Simulation summary

rhombohedral BeCd₃S₂Se₂ (No. 160), (101̄0) in-plane biaxial strain of +1%, no out-of-plane cell relaxation
functional: GW (G0W0 from r2SCAN)
calculated min. direct gap: 1.835 eV

rhombohedral Cd₄Zn₃S₆Se (No. 160)
functional: SevenNet-l3i5 (machine-learned potential)
lowest optical phonon frequency at Γ (imaginary shown as negative): 22.61 cm^-1

tetragonal Au₄Ag₂ZnCd (No. 139)
functional: RPA@r2SCAN
remark: doubtful: the cell and its end members may not have kept one structure
enthalpy of mixing ΔH_mix from the P4/mmm end members Au₂AgZn and Au₂AgCd: 28.02 meV atom⁻¹

orthorhombic CuAgO (No. 63)
functional: HSEsol
volume: 13.6 A^3/atom